{"formula": "bond scission of adsorbed PH₃ that gives PH₂* and H* on rhodium (111)", "xc": "optB88-vdW//rev-vdW-DF2", "remark": "the same calculation in rev-vdW-DF2 missed its lab check; the saddle is mainly another motion than the bond's breaking", "activation barrier from the adsorbed reactant [eV]": 0.14, "energy of the transition state relative to the gas-phase reactant [eV]": -1.56}
{"formula": "a-SiO₂ surface at a coverage of 4.1 OH/nm²", "case": "band of the Si-O stretch of OH bonded to Si (mixed with the motion of the slab's own bonds; the lower in wavenumber of 2 such; one mode per cell) at the reacting site after the step O-H* + SiMe3(NMe2) → O-SiMe2(NMe2)* + CH4, cell covering 1.5 square nanometres", "xc": "PBEsol", "remark": "one small patch, and a learned potential made the glass; the product may have lower forms", "mean length of the stretching bonds [Å]": 1.634}
{"formula": "ZrCl₄ adsorbed on the bare (100) facet of Cu", "case": "molecular adsorbate, areal density 0.99 nm⁻²", "xc": "rev-vdW-DF2", "remark": "the same calculation in r2SCAN+rVV10 missed its lab check", "adsorption energy (negative if bound) [eV]": -1.31}
{"formula": "Si-I", "case": "Er(Si), q = -1, Er relaxed off-site, no electron–phonon scattering, defect density 1e20 cm⁻³", "xc": "PBEsol (partly with r2SCAN force constants) + T-matrix and Boltzmann transport", "remark": "the same calculation in r2SCAN missed its lab check on dopants that give free carriers; from a small supercell, whose images affect the defect strongly; rough, as it relaxed to another structure than r2SCAN's; that move may be an artifact of one k-point; rough, as its distortion may be an artifact of one k-point", "reduction of the lattice thermal conductivity at 300 K [%]": 77, "added thermal resistivity at 300 K [m K/kW]": 25}
{"formula": "am-In₂O₃", "case": "In atom (bonded to 5 O; 3.41 Å from the defect) at interstitial H (charge +1; as a hydroxyl; nearest metals In at 2.6 Å, In at 2.7 Å, In at 2.8 Å, In at 2.9 Å and In at 3.1 Å)", "xc": "HSE06 on r2SCAN geometries", "remark": "such values missed their lab check, which had only other elements; a learned potential made the glass", "quadrupole coupling C_Q of ¹¹⁵In [MHz]": -150}
{"formula": "alpha-Si₃N₄", "sg": "P31c, No. 159", "case": "Feᵢ", "xc": "G0W0@r2SCAN + r2SCAN relaxation energies", "remark": "a lower state may be missing; less sure for a partly filled d or f shell; the host's gap may be too narrow; not converged with the cell's size; not checked against measurements", "transition level above valence band (-2/-3) [eV]": 5.71}
{"formula": "H-covered 4H-SiC(000-1) with bilayer steps, apart from the reacting sites", "case": "reaction N2(g) → N2* (addition to dangling bonds; one N atom bonds to each site) at an atom of a step's edge and the lower terrace's nearest (bare Si and bare C), cell cross-section 2.62 nm² parallel to the surface", "xc": "transition-state theory on r2SCAN+rVV10", "remark": "this method missed its lab check on barriers; a barrierless path may exist", "log10 of the rate of crossing the barrier in s⁻¹ (from the gas at 1 Torr, per free site, 1100 °C)": 4.2, "log10 of the rate of crossing the barrier in s⁻¹ (from the gas at 1 Torr, per free site, 1350 °C)": 4.3, "log10 of the rate of crossing the barrier in s⁻¹ (from the gas at 1 Torr, per free site, 1600 °C)": 4.4}
{"formula": "OH-covered amorphous Al₂O₃ (7.2 nm⁻²)", "case": "etch step *Al + *OH + HBr(g) → *Al-Br + H2O(g) (HBr turning OH into H2O), simulation cell with a 1.11 nm² cross-section parallel to the surface", "xc": "rev-vdW-DF2//r2SCAN+rVV10", "remark": "not checked against measurements; a higher saddle may lie on the way; a lower path may exist; one patch of a glass that a learned potential made; other bonds change too; the saddle covers only a later part of the step; the surface is metastable, as it has a lower form", "activation barrier (from the start of the path) [eV]": 0.01, "transition-state energy (relative to the separated reactants) [eV]": -0.43}
{"formula": "B substituting for Si at the Σ5 (310)[001] symmetric tilt grain boundary in fluorite NiSi₂", "case": "1 solute atom per 0.92 nm²", "xc": "RPBE", "remark": "not checked against measurements; the fracture surfaces are metastable; the cut leaves faces that lie above the crystal's plain ones", "Rice-Wang change in the work of separation per solute atom (negative if embrittling) (solute at its most stable site on either fracture surface) [eV]": -0.11}
{"formula": "the gas-phase ion-pair formation e⁻ + Si(CF3)F2 → SiF2⁻ + CF3⁺ + e⁻", "xc": "B2GP-PLYP-D3(BJ)//ωB97X-D3(BJ)", "remark": "not checked against measurements", "thermochemical threshold energy at 0 K [eV]": 10.20}
{"formula": "gaseous FeO(OH)2⁺", "case": "quartet, cation of: dihydroxooxoiron", "xc": "B2GP-PLYP-D3(BJ)//ωB97X-D3(BJ)", "remark": "a ground state's spin is unsure", "electronic energy of the sextet relative to the quartet [eV]": -0.30}
{"formula": "monoclinic HfO2", "sg": "P21/c", "case": "Si on Hf's site next to interstitial N, charge 0, spin 1/2, about C1 symmetry, nucleus: N with 1 O at 1.33 Å, 1 Si at 1.87 Å and 2 Hf at 2.32 to 2.77 Å, part of the defect and with the most spin", "xc": "HSE06", "remark": "this charge is never the stable one", "isotropic ¹⁴N hyperfine coupling a [MHz]": 28.6, "axial ¹⁴N hyperfine coupling b (A∥ = a + 2b) [MHz]": 37.7, "quadrupole coupling eQVzz/h of ¹⁴N [MHz]": -5.23, "field-gradient asymmetry η": 0.55, "net spin on the atom (in its Voronoi cell) [electrons]": 0.721, "net s spin on the atom (in its PAW sphere) [electrons]": 0.019}
{"formula": "gaseous 1,3-C4H6⁺", "case": "doublet, cation of: 1,3-butadiene", "xc": "ωB97X-D3(BJ)", "Hirshfeld charge on each CH2 group [e]": 0.35, "Hirshfeld charge on each CH group [e]": 0.15, "Hirshfeld spin population on each CH2 group": 0.42, "Hirshfeld spin population on each CH group": 0.08}
{"formula": "bare W(110)", "case": "reaction Mo(C6H6)2 → C12H11Mo* + H* (by C-H scission) at a full inhibitor layer of bis(dimethylamino)dimethylsilane (bound by SiMe2(NMe2)2 → SiC4H12N* + C2H6N*; 1.3 per nm²), 1.48 nm² cell", "xc": "r2SCAN+rVV10", "remark": "the inhibitors move aside, over an unknown barrier", "reacting C-H distance at the transition state [Å]": 1.44, "reacting H-W distance at the transition state [Å]": 2.40, "reacting C-W distance at the transition state [Å]": 2.33}
{"formula": "water attack in the aqueous phase that breaks the Si–Si bond of SiH(OH)-Si on a (100)-type edge of a ten-atom silicon cage passivated with hydrogen", "case": "extra explicit H2O: 3, medium: pure water, mechanism: direct with no adduct", "xc": "PBE0-D3(BJ)/SMD//B3LYP-D4", "remark": "this method missed its lab check; the change with temperature is unreliable", "log10 of the Eyring rate per bond in s⁻¹ (80 °C, in pure water)": 0.4, "log10 of the Eyring rate per bond in s⁻¹ (160 °C, in pure water)": 1.1}
{"formula": "bare TiN(100)", "case": "1,2,4-triazole adsorbed, 1.16 nm² cell", "xc": "transition-state theory on optB88-vdW//r2SCAN+rVV10", "remark": "not checked against measurements", "Arrhenius activation energy of molecular desorption (250 °C) [eV]": 1.00, "log10 of the rate constant of molecular desorption in s⁻¹ (150 °C)": 4.9, "log10 of the rate constant of molecular desorption in s⁻¹ (250 °C)": 7.2, "log10 of the rate constant of molecular desorption in s⁻¹ (350 °C)": 8.7, "log10 of the rate constant of molecular desorption in s⁻¹ (450 °C)": 9.8}